HSE06 (partly with r²SCAN force constants) + T-matrix and Boltzmann transport gives C incorporated on the N sublattice in β-Si3N4 (space group No. 176) (-1 charged defects on the threefold-axis N site (2c), 1×10^20 per cm³, phonon scattering by free carriers not included, mean over crystal directions) (remark: the same calculation in r2SCAN missed its lab check on dopants that give free carriers; the defect's scattering is probably a little low; the change in the bonds probably reaches beyond the atoms calculated; this method makes the pure crystal's conductivity far too high) a κph at T = 200 K of 305 W/(m·K), a κph at T = 400 K of 124 W/(m·K) and a κph at T = 600 K of 75.9 W/(m·K).
PBEsol (partly with r²SCAN force constants) + T-matrix and Boltzmann transport predicts that Ta on Si's site in zinc-blende GeSi (space group F-43m) (ordered model, charge +1, Ta relaxed off the site, like an interstitial beside a vacancy, no free-carrier scattering, 1e20 defects/cm³) (remark: the same calculation in r2SCAN missed its lab check on dopants that give free carriers; from a small supercell, whose images affect the defect strongly; the real, disordered material conducts heat much less well; the force constants are rough) has a κph at T = 200 K of 33.8 W/(m·K), a κph at T = 400 K of 20.0 W/(m·K) and a κph at T = 600 K of 15.4 W/(m·K).
PBEsol (partly with r²SCAN force constants) + T-matrix and Boltzmann transport gives Sb incorporated on the Al sublattice in zincblende AlP (space group No. 216) (1E20 defects/cc, defect charge +2, free-carrier scattering off) (remark: the same calculation in r2SCAN missed its lab check on dopants that give free carriers; the defect's scattering is probably a little low) a κph at T = 200 K of 50.6 W/(m·K), a κph at T = 400 K of 28.6 W/(m·K) and a κph at T = 600 K of 20.3 W/(m·K).
PBEsol (partly with r²SCAN force constants) + T-matrix and Boltzmann transport predicts that Hf incorporated on the Al sublattice in α-Al2O3 (charge q = 0, spin moment 1 μB, n_def = 1×10²⁰ cm⁻³, orientationally averaged) (remark: the same calculation in r2SCAN missed its lab check; leaves out scattering by the defect's spin or reorientation; may not be converged in the phonon mesh; the force constants are rough; sensitive to a small gap between the defect's levels) has a κph at T = 200 K of 38.3 W/(m·K), a κph at T = 400 K of 19.1 W/(m·K) and a κph at T = 600 K of 13.2 W/(m·K).
PBEsol (partly with r²SCAN force constants) + T-matrix and Boltzmann transport predicts that Na incorporated on the Si sublattice in 4H-SiC (1×10²⁰ cm⁻³ neutral defects on silicon k sites in 4H, 3 unpaired spins each, averaged over crystal directions) (remark: the same calculation in r2SCAN missed its lab check; leaves out scattering by the defect's spin or reorientation; the change in the bonds probably reaches beyond the atoms calculated; from a small supercell, whose images affect the defect strongly) has a κph at T = 200 K of 272 W/(m·K), a κph at T = 400 K of 124 W/(m·K) and a κph at T = 600 K of 85.6 W/(m·K).
r²SCAN + T-matrix and Boltzmann transport predicts that P at an interstitial site in cubic BN (1E20 defects/cc, defect charge +1, free-carrier scattering off) (remark: this method missed its lab check on dopants that give free carriers; the defect's scattering is probably a little low) has a κph at T = 200 K of 371 W/(m·K), a κph at T = 400 K of 221 W/(m·K) and a κph at T = 600 K of 195 W/(m·K).
HSE06 (partly with r²SCAN force constants) + T-matrix and Boltzmann transport predicts that a substitutional F atom in cubic C (space group No. 227) (1E20 defects/cc, defect charge +1, free-carrier scattering off) (remark: the same calculation in r2SCAN missed its lab check on dopants that give free carriers; from a small supercell, whose images affect the defect strongly) has a κph at T = 200 K of 1250 W/(m·K), a κph at T = 400 K of 552 W/(m·K) and a κph at T = 600 K of 468 W/(m·K).
r²SCAN + T-matrix and Boltzmann transport predicts that Ge incorporated on the B sublattice in zincblende BAs (1E20 defects/cc, defect charge +1, free-carrier scattering off) (remark: this method missed its lab check on dopants that give free carriers) has a κph at T = 200 K of 255 W/(m·K), a κph at T = 400 K of 163 W/(m·K) and a κph at T = 600 K of 125 W/(m·K).
HSE06 (partly with r²SCAN force constants) + T-matrix and Boltzmann transport gives interstitial O in zinc-blende GaP (space group F-43m) (neutral, 1e20 defects/cm³) (remark: the same calculation in r2SCAN missed its lab check; rough, as an atom is too loosely held to be harmonic) a κph at T = 200 K of 71.8 W/(m·K), a κph at T = 400 K of 40.7 W/(m·K) and a κph at T = 600 K of 29.0 W/(m·K).
HSE06 (partly with r²SCAN force constants) + T-matrix and Boltzmann transport gives Sb on Al's site in wurtzite AlN (space group P63mc) (neutral, 1e20 defects/cm³, averaged over directions) (remark: the same calculation in r2SCAN missed its lab check) a κph at T = 200 K of 128 W/(m·K), a κph at T = 400 K of 85.3 W/(m·K) and a κph at T = 600 K of 64.8 W/(m·K).
HSE06 (partly with r²SCAN force constants) + T-matrix and Boltzmann transport predicts that Cl incorporated on the P sublattice in zincblende BP (1E20 defects/cc, defect charge +2, free-carrier scattering off) (remark: the same calculation in r2SCAN missed its lab check on dopants that give free carriers; from a small supercell, whose images affect the defect strongly) has a κph at T = 200 K of 291 W/(m·K), a κph at T = 400 K of 144 W/(m·K) and a κph at T = 600 K of 103 W/(m·K).
r²SCAN + T-matrix and Boltzmann transport predicts that Ca incorporated on the Ga sublattice in rhombohedral ZnInGaO4 (space group No. 160) (ordered cell, q = -1, no phonon-electron scattering, n_def = 1e20 cm⁻³, isotropic average) (remark: this method missed its lab check on dopants that give free carriers; the defect's scattering is probably a little low; the real, disordered material conducts heat much less well) has a κph at T = 200 K of 36.6 W/(m·K), a κph at T = 400 K of 15.8 W/(m·K) and a κph at T = 600 K of 10.2 W/(m·K).
r²SCAN + T-matrix and Boltzmann transport gives S on As's site in zinc-blende GaAs (space group F-43m) (charge +1, no free-carrier scattering, 1e20 defects/cm³) (remark: this method missed its lab check on dopants that give free carriers; the defect's scattering is probably a little low) a κph at T = 200 K of 55.1 W/(m·K), a κph at T = 400 K of 26.9 W/(m·K) and a κph at T = 600 K of 17.4 W/(m·K).
HSE06 (partly with r²SCAN force constants) + T-matrix and Boltzmann transport predicts that In incorporated on the Be sublattice in α-BeO (charge state -1, free-carrier scattering neglected, defect concentration 1 × 10²⁰ cm⁻³, directionally averaged) (remark: the same calculation in r2SCAN missed its lab check on dopants that give free carriers; the defect's scattering is probably a little low; from a small supercell, whose images affect the defect strongly) has a κph at T = 200 K of 122 W/(m·K), a κph at T = 400 K of 96.1 W/(m·K) and a κph at T = 600 K of 76.9 W/(m·K).
PBEsol (partly with r²SCAN force constants) + T-matrix and Boltzmann transport gives Pt incorporated on the Mg sublattice in rocksalt MgO (1E20 defects/cc, defect charge +2, free-carrier scattering off) (remark: the same calculation in r2SCAN missed its lab check on dopants that give free carriers; the defect's scattering is probably a little low) a κph at T = 200 K of 46.7 W/(m·K), a κph at T = 400 K of 28.2 W/(m·K) and a κph at T = 600 K of 19.3 W/(m·K).
PBEsol (partly with r²SCAN force constants) + T-matrix and Boltzmann transport predicts that a substitutional Tl atom in diamond cubic Si (space group No. 227) (1E20 defects/cc, defect charge -1, free-carrier scattering off) (remark: the same calculation in r2SCAN missed its lab check on dopants that give free carriers) has a κph at T = 200 K of 65.5 W/(m·K), a κph at T = 400 K of 41.0 W/(m·K) and a κph at T = 600 K of 30.0 W/(m·K).
PBEsol (partly with r²SCAN force constants) + T-matrix and Boltzmann transport predicts that Ta on In's site in zinc-blende InP (space group F-43m) (neutral, 2 unpaired electrons, 1e20 defects/cm³) (remark: the same calculation in r2SCAN missed its lab check; leaves out scattering by the defect's spin or reorientation; from a small supercell, whose images affect the defect strongly) has a κph at T = 200 K of 42.2 W/(m·K), a κph at T = 400 K of 22.2 W/(m·K) and a κph at T = 600 K of 14.3 W/(m·K).
r²SCAN + T-matrix and Boltzmann transport predicts that As incorporated on the Ga sublattice in alpha-Ga2O3 (space group No. 167) (charge state +2, free-carrier scattering neglected, defect concentration 1 × 10²⁰ cm⁻³, directionally averaged) (remark: this method missed its lab check on dopants that give free carriers; the defect's scattering is probably a little low) has a κph at T = 200 K of 25.5 W/(m·K), a κph at T = 400 K of 11.2 W/(m·K) and a κph at T = 600 K of 7.34 W/(m·K).
PBEsol (partly with r²SCAN force constants) + T-matrix and Boltzmann transport gives Fe on In's site in zinc-blende InAs (space group F-43m) (neutral, 5 unpaired electrons, 1e20 defects/cm³) (remark: the same calculation in r2SCAN missed its lab check; leaves out scattering by the defect's spin or reorientation; the host's gap nearly or wholly closes in this functional) a κph at T = 200 K of 22.9 W/(m·K), a κph at T = 400 K of 11.3 W/(m·K) and a κph at T = 600 K of 7.18 W/(m·K).
HSE06 (partly with r²SCAN force constants) + T-matrix and Boltzmann transport gives Mg on Hf's site in monoclinic HfO2 (space group P21/c) (charge -2, no free-carrier scattering, 1e20 defects/cm³, averaged over directions) (remark: the same calculation in r2SCAN missed its lab check on dopants that give free carriers; the defect's scattering is probably a little low; the host's anharmonic force constants fit less well than usual) a κph at T = 200 K of 16.2 W/(m·K), a κph at T = 400 K of 8.40 W/(m·K) and a κph at T = 600 K of 5.86 W/(m·K).
r²SCAN + T-matrix and Boltzmann transport predicts that a vacancy on O's site in wurtzite ZnO (space group P63mc) (charge +2, no free-carrier scattering, 1e20 defects/cm³, averaged over directions) (remark: this method missed its lab check on dopants that give free carriers; the defect's scattering is probably a little low; a lower structure may have been missed; this charge state may not be the stable one) has a κph at T = 200 K of 38.7 W/(m·K), a κph at T = 400 K of 21.2 W/(m·K) and a κph at T = 600 K of 14.4 W/(m·K).
HSE06 (partly with r²SCAN force constants) + T-matrix and Boltzmann transport predicts that Sn incorporated on the In sublattice in bixbyite In2O3 (indium site of S6 point symmetry, charge q = +1, scattering from mobile carriers omitted, [defect] = 1 × 10²⁶ m⁻³) (remark: the same calculation in r2SCAN missed its lab check on dopants that give free carriers; the defect's scattering is probably a little low) has a κph at T = 200 K of 21.6 W/(m·K), a κph at T = 400 K of 9.15 W/(m·K) and a κph at T = 600 K of 6.13 W/(m·K).
PBEsol (partly with r²SCAN force constants) + T-matrix and Boltzmann transport gives B at an interstitial site in alpha-GaN (charge state +3, free-carrier scattering neglected, defect concentration 1 × 10²⁰ cm⁻³, directionally averaged) (remark: the same calculation in r2SCAN missed its lab check on dopants that give free carriers; the defect's scattering is probably a little low; from a small supercell, whose images affect the defect strongly; rough, as an atom is too loosely held to be harmonic; the force constants are rough) a κph at T = 200 K of 55.3 W/(m·K), a κph at T = 400 K of 39.6 W/(m·K) and a κph at T = 600 K of 32.2 W/(m·K).